β-Ga2O3 (C2/m), Ni on Ga's site
functional: the study of a defect in DD-RSH-CAM (on r2SCAN's structures)
donor ionisation energy EC − ED calculated with DD-RSH-CAM: 5.02 eV
DD-RSH-CAM acceptor transition level of the defect relative to the valence band maximum: 1.72 eV
distance of the deepest charge transition level from the closer band edge, calculated with DD-RSH-CAM: 1.72 eV